First-principles data

Zn3SSe2 (I-4m2) by SevenNet-0 (machine-learned potential) -> stiffness matrix element C44 34.28 GPa, Voigt-Reuss-Hill Poisson ratio ν_VRH 0.326, polycrystalline P-wave velocity 4.471 km/s, transverse wave speed cT in a polycrystalline solid 2.270 km/s, Debye temperature from elastic constants 268.5 K
half-Heusler TiFeTe by DFT-PBEsol -> stiffness matrix element C44 70.27 GPa, Voigt-Reuss-Hill Poisson ratio ν_VRH 0.284, polycrystalline P-wave velocity 5.896 km/s, transverse wave speed cT in a polycrystalline solid 3.239 km/s, Debye temperature from elastic constants 423.6 K
Al3InN4 (I4/mmm) by PET-OMAD-S (machine-learned potential) -> stiffness matrix element C44 205.3 GPa, Voigt-Reuss-Hill Poisson ratio ν_VRH 0.226, polycrystalline P-wave velocity 8.922 km/s, transverse wave speed cT in a polycrystalline solid 5.311 km/s, Debye temperature from elastic constants 825.6 K
ScBiTi2O6 (R3) by PET-OMat-S (machine-learned potential) -> stiffness matrix element C44 55.57 GPa, Voigt-Reuss-Hill Poisson ratio ν_VRH 0.347, polycrystalline P-wave velocity 5.953 km/s, transverse wave speed cT in a polycrystalline solid 2.878 km/s, Debye temperature from elastic constants 421.1 K
rock-salt TiN (Fm-3m) by DFT-PBEsol -> stiffness matrix element C44 168.2 GPa, Voigt-Reuss-Hill Poisson ratio ν_VRH 0.232, polycrystalline P-wave velocity 10.17 km/s, transverse wave speed cT in a polycrystalline solid 6.010 km/s, Debye temperature from elastic constants 941.6 K; vs experiment: C44 163 GPa (cubic), Poisson's ratio 0.19 (cubic), longitudinal speed of sound 9.4 km/s (Brillouin scattering), transverse speed of sound 5.72 km/s (Brillouin scattering), Debye temperature 650 K
Al by DFT-PBE -> stiffness matrix element C44 36.05 GPa, Voigt-Reuss-Hill Poisson ratio ν_VRH 0.319, polycrystalline P-wave velocity 6.688 km/s, transverse wave speed cT in a polycrystalline solid 3.450 km/s, Debye temperature from elastic constants 452.0 K; vs experiment: C44 28.34 GPa (single crystal, 298 K), Poisson's ratio 0.34 (pure, soft), longitudinal speed of sound 6350 m/s, or 6.35 km/s (ultrasonic), transverse speed of sound 3111 m/s (isotropic, derived from tabulated elastic moduli), Debye temperature 428 K (fcc)
Ga4InAs5 (R3m) by PET-OMAD-S (machine-learned potential) -> stiffness matrix element C44 28.72 GPa
ZrHf2C2N (P3m1) by MACE-MPA-0 (machine-learned potential) -> stiffness matrix element C44 192.0 GPa, Voigt-Reuss-Hill Poisson ratio ν_VRH 0.221, polycrystalline P-wave velocity 6.925 km/s, transverse wave speed cT in a polycrystalline solid 4.147 km/s, Debye temperature from elastic constants 590.2 K
Ti2Ru4AgAl3 (P4mm) by PET-OMat-S (machine-learned potential) -> stiffness matrix element C44 79.41 GPa
TiScAl2O6 (R3) by SevenNet-0 (machine-learned potential) -> stiffness matrix element C44 81.66 GPa, Voigt-Reuss-Hill Poisson ratio ν_VRH 0.310, polycrystalline P-wave velocity 8.509 km/s, transverse wave speed cT in a polycrystalline solid 4.466 km/s, Debye temperature from elastic constants 690.8 K
W by DFT-PBE -> stiffness matrix element C44 145.9 GPa; vs experiment: C44 160.8 GPa (bcc, 298 K)
Cu4CoPtNi2 (P4/mmm) by MACE-MPA-0 (machine-learned potential) -> stiffness matrix element C44 99.45 GPa
AgCo2Ni (I4/mmm) by EAM (force field) -> stiffness matrix element C44 65.13 GPa, Voigt-Reuss-Hill Poisson ratio ν_VRH 0.371, polycrystalline P-wave velocity 4.697 km/s, transverse wave speed cT in a polycrystalline solid 2.129 km/s, Debye temperature from elastic constants 305.0 K
Cs2TiWCl6 (P-3m1) by PET-MAD-S 1.6 (machine-learned potential) -> stiffness matrix element C44 20.82 GPa, Voigt-Reuss-Hill Poisson ratio ν_VRH 0.247, polycrystalline P-wave velocity 3.078 km/s, transverse wave speed cT in a polycrystalline solid 1.784 km/s, Debye temperature from elastic constants 197.4 K
SbAuNiSn (P3m1) by PET-OMat-S (machine-learned potential) -> stiffness matrix element C44 33.77 GPa, Voigt-Reuss-Hill Poisson ratio ν_VRH 0.340, polycrystalline P-wave velocity 3.661 km/s, transverse wave speed cT in a polycrystalline solid 1.802 km/s, Debye temperature from elastic constants 220.2 K
AgPb (Pm-3m) by DFT-r2SCAN -> stiffness matrix element C44 11.00 GPa, Voigt-Reuss-Hill Poisson ratio ν_VRH 0.451